Computed values

α-cristobalite SiO2(101) with 2.4 –OSiMe3 and 2.4 OH per square nanometre, reaction O-H* + WF6 → O-WF5* + HF (first ligand exchange), 1.63 nm² cell by r2SCAN+rVV10 (remark: not checked against measurements) -> reactant adsorption energy (negative if bound) -0.37 eV, reaction energy from separated reactants to separated products 0.12 eV, reaction energy ΔE at the best site sampled, with reactants and products at infinite separation 0.04 eV, relative energy of the adsorbed product state before desorption (separated reactants = 0) -0.37 eV, desorption energy of the gaseous byproduct 0.49 eV
adatom-reconstructed clean Ge(111)-2×2, reaction AsCl3(g) → AsCl2* + Cl* (dissociative adsorption; AsCl2 goes to the Ge rest atom and Cl to the Ge adatom) at an adatom and the nearest rest atom (bare Ge and bare Ge), 1.66 nm² cell by r2SCAN+rVV10 (remark: not checked against measurements) -> adsorption energy before reaction (negative if bound) -0.64 eV, overall reaction energy, from the separated reactants to the product -1.86 eV
hydrogen-terminated Si(111) surface, reaction Si(SiH3)4(g) + H* → Si(SiH3)3* + SiH4(g) (exchange with a surface group; the two bonds swap partners) at a surface Si atom, 1.15 nm² cell by HSE06-D3(BJ)//r2SCAN+rVV10 (remark: not checked against measurements) -> adsorption energy before reaction (negative if bound) -0.54 eV, reaction energy from separated reactants to separated products -0.67 eV, energy change from separated reactants to products still adsorbed on the surface -0.86 eV, desorption energy E_des (gaseous product) 0.19 eV
pristine β-Ga2O3(010), etch step *Ga + *OH + HCl(g) → *Ga-Cl + H2O(g) (HCl turning OH into H2O; once the site has reacted with 1 HCl), 1.37 nm² cell by HSE06-D3(BJ)//r2SCAN+rVV10 (remark: not checked against measurements; the surface is metastable, as it has a lower form) -> reactant adsorption energy (negative if bound) -0.29 eV, reaction energy from separated reactants to separated products -0.08 eV, relative energy of the adsorbed product state (separated reactants = 0) -1.39 eV
monoclinic ZrO2(-111), hydroxylated with 2.3 nm⁻² terminal OH, 2.3 nm⁻² bridging OH and 2.3 nm⁻² H2O, reaction O-H* + SiH(NMe2)3 → O-SiH(NMe2)2* + HNMe2 (first ligand exchange), 1.33 nm² cell by r2SCAN+rVV10 (remark: not checked against measurements) -> adsorption energy before reaction (negative if bound) -0.91 eV, reaction energy from separated reactants to separated products -1.12 eV, overall reaction energy at the best site found, separated reactants to separated products -1.42 eV, energy change from separated reactants to products still adsorbed on the surface -1.65 eV, desorption energy E_des (gaseous product) 0.53 eV
α-Al2O3(0001), hydroxylated, 15.3 bridging OH groups/nm², reaction O-AlMe(OiPr)* + O3 → O-AlMe(OCMe2-OOOH)* (oxidant's insertion; following O-H* + AlMe2(OiPr) → O-AlMe(OiPr)* + CH4; the grafted Al is bonded to one O and one OH of the surface), 1.37 nm² cell by r2SCAN+rVV10 (remark: not checked against measurements; an electron probably moves on adsorption; its electronic state is in doubt; the surface has already gained unpaired spins) -> adsorption energy before reaction (negative if bound) -1.39 eV
(0001) surface of β-Si3N4 terminated by NH2 (6.0 nm⁻²) and NH (6.0 nm⁻²), etch step (*N)TiF3 + HCl(g) → *NH + TiClF3(g) (HCl breaking the last Ti-N back bond; once the site has reacted with 2 HF; Ti in place of the reacting Si atom; the site also has a dative bond to *NH; the site also has a dative bond to *NH2), 1.50 nm² cell by HSE06-D3(BJ)//r2SCAN+rVV10 (remark: not checked against measurements; a proton is already shared or passed in the adsorbed state; the reference surface relaxed to a lower form) -> reactant adsorption energy (negative if bound) -1.27 eV
otherwise clean (110)-oriented InP surface, reaction H2(g) + Cl* → H* + HCl(g) (exchange with a surface group; the molecule's H atom bonds to the surface group's Cl atom, and the rest of the molecule stays on the surface) at a surface In atom, a neighbouring P bears H, 1.47 nm² cell by rev-vdW-DF2//r2SCAN+rVV10 (remark: not checked against measurements; that state lies past the path's highest saddle) -> adsorption energy before reaction (negative if bound) -0.10 eV
InN (0001) face covered with adsorbed hydrogen, reaction GaCl3(g) + H* → GaCl2* + HCl(g) (exchange with a surface group; the molecule's Cl atom bonds to the surface group's H atom, and the rest of the molecule stays on the surface) at a surface In atom, H on three top atoms in four, 1.30 nm² cell by ωB97M-V//r2SCAN+rVV10 (remark: not checked against measurements) -> adsorption energy before reaction (negative if bound) -1.68 eV, reaction energy from separated reactants to separated products -1.10 eV
amorphous HfO2 with 6.7 F per nm², ligand transfer F* + AlCl3 → Cl* + AlFCl2, which hands Cl to a top Hf atom (originally bonded to 5 F and 1 O), 1.19 nm² cell by rev-vdW-DF2//r2SCAN+rVV10 (remark: not checked against measurements; one patch of a glass that a learned potential made; the surface is metastable, as it has a lower form) -> adsorption energy before reaction (negative if bound) -1.77 eV, reaction energy from the separated reactants to the separated products 0.01 eV, reaction energy with products still adsorbed, relative to the separated reactants -1.69 eV, desorption energy of the product molecule 1.70 eV